Calculated properties

Formula & Symmetry & Case & Theory & Remark & Result \\
\hline
gas-phase dissociation MoCp(NH2)⁺ → MoCp + NH2⁺ & - & - & ωB97M-V//ωB97X-D3(BJ) & not checked against measurements & E_diss at 0 K 9.35 eV \\
zinc-blende SiGe & - & vacancy–Ga complex (Va_Si–Ga_Si), ordered alloy, total magnetic moment 0 μB for q = +1 and 1 μB for q = 0 & r²SCAN & the same atoms are lower as another defect; one charge would lose its carrier to a band; such values missed their lab check & photoluminescence linewidth at 0 K for recombination of a conduction-band electron with the defect in charge state +1 0.04 eV \\
N on O's site in amorphous InGaZnO4 of low density (4.75 g/cm³) & - & at an O site originally bonded to Ga at 1.83 Å, Ga at 1.85 Å, Zn at 1.90 Å & r²SCAN & a learned potential made the glass; not checked against measurements, and a related check on crystals missed; one site in one model; in a larger cell the conduction band may take its electrons & O-vacancy filling reaction energy vs. ½N2 (q_empty = 0, q_filled = -1, EF at CBM, favorable below zero) 0.71 eV; O-vacancy filling reaction energy vs. ½N2 (q_empty = +2, q_filled = -1, EF at CBM, favorable below zero) 0.42 eV \\
neutral Ga atom interacting with a neutral Hg atom in vacuum & - & lowest state found, referenced to the free atoms & scalar-relativistic CCSD(T) & not checked against measurements & interaction energy ΔE_int at 0.8 Å 527.3 eV; interaction energy ΔE_int at 0.9 Å 328.0 eV; interaction energy ΔE_int at 1 Å 208.6 eV; interaction energy ΔE_int at 1.1 Å 132.1 eV; interaction energy ΔE_int at 1.2 Å 84.18 eV; interaction energy ΔE_int at 1.3 Å 53.95 eV \\
thermal ALD of Ru on Ru(0001) from Ru(CH2CHCHCH2)(CO)3, then N2O & - & doses: 10 Pa for 2 s then 100 Pa for 10 s, with 5 s purges & a mean-field microkinetic model on r2SCAN+rVV10//rev-vdW-DF2 (worse than guessing on published processes) & this model missed its lab check; the precursor already loosens a ligand as it lands; the model has no sink for the precursor's carbon, so any that stays limits growth; self-limited growth, with solid C favoured & net Ru growth per cycle at 300 °C 0.75 atoms/nm² \\
H-terminated Si(100)-(2×1) (one H per dimer atom) & - & etch step (*Si)2(*SiH)SiF + HF(g) → (*Si)(*SiH)SiF2 + *SiH (HF breaking the Si-Si back bond; doped with As; As in place of a subsurface Si, two bonds from the site), 1.18 nm² surface cell & rev-vdW-DF2//r2SCAN+rVV10 & not checked against measurements; a state is metallic, and so sensitive to the k-mesh & energy of adsorption before reaction (negative = favourable) -0.36 eV; reaction energy from separated reactants to product at the most favorable site found -0.68 eV \\
hexagonal tantalum(III) nitride & P-6m2 & unsupported (11-20) film with a thickness of 0.73 nm, made, 5 monolayers, 300 K, transport along [0001] & PBEsol on rescaled r2SCAN geometries & not checked against measurements; functionals differ widely on its moments & Sharvin conductance per unit width with EF shifted by -0.2 eV 6.08 G₀/nm; Sharvin conductance per unit width with EF shifted by -0.1 eV 6.72 G₀/nm; Sharvin conductance per unit width with EF shifted by +0.1 eV 5.95 G₀/nm; Sharvin conductance per unit width with EF shifted by +0.2 eV 6.55 G₀/nm \\
PH/IrSi(011), Si-terminated, axes b < a < c & - & - & r2SCAN+rVV10//rev-vdW-DF2 & the same calculation in rev-vdW-DF2 missed its lab check & formation energy w.r.t. PH3(g) + H2(g) -1.37 eV \\
Cl-atom loss on electron ionization of gaseous CClBr (products: CBr⁺ + Cl + 2 e⁻) & - & - & CCSD(T)//ωB97X-D3(BJ) & - & thermodynamic threshold energy at 0 K 11.96 eV \\
Ce-doped monoclinic Hf0.5Zr0.5O2 (P21/c) with 6.25% of cation sites substituted & - & lattice-matched to the polar phase's (001) plane under +2% biaxial strain, own minimum-energy orientation, cation disorder from a single Hf15Zr15Ce2O64 SQS & r2SCAN+rVV10 & - & effective number of nearest neighbors of Ce 6.6; mean Ce bond length 2.247 Å; effective number of nearest neighbors of Hf 6.7; mean Hf bond length 2.128 Å; effective number of nearest neighbors of Zr 6.7; mean Zr bond length 2.142 Å \\
gaseous RhCl(CO)2 & - & 10 Pa in 100 Pa of N2 & PBE0-D3(BJ) & not checked against measurements & base-10 logarithm of the equilibrium fraction of formula units that are monomeric at 100 °C -9.4; base-10 logarithm of the equilibrium fraction of formula units that are monomeric at 200 °C -5.9; base-10 logarithm of the equilibrium fraction of formula units that are monomeric at 300 °C -3.6; base-10 logarithm of the equilibrium fraction of formula units that are monomeric at 400 °C -2.0 \\
clean Ir(111) surface & - & C atom (bonded to H and 2 C, and to Ir of the surface; C-C 1.49 to 1.51 Å, C-surface Ir 2.08 Å; one of 2 alike) of intact adsorbed CoCp2, adsorption density 0.98 nm⁻² & PBEsol ΔSCF on r2SCAN+rVV10 geometries & not checked against measurements; partly dissociated, with a bond stretched by over 18% & XPS chemical shift of C 1s vs. C bonded to 4 H in CH4(g) (adsorbate-free surface work function added) -1.37 eV \\